Simulation summary

We ran DFT-PBEsol on a neutral Sn vacancy in SnSi3C4 in P3m1 (32-atom cell) (remark: doubtful: the moment doesn't fit the electron count, so bands are partly filled on this k-mesh) and found that its M<sub>tot</sub> per cell is 0.817 μ_B and its max. atomic spin moment m<sub>s</sub> is 0.305 μ_B.
When Cs<sub>2</sub>HfS<sub>3</sub>(010) in P2<sub>1</sub>/m, no. 11 (7.7 Å thick film) is calculated with HSE06@PBE, the EA is 1.4 eV.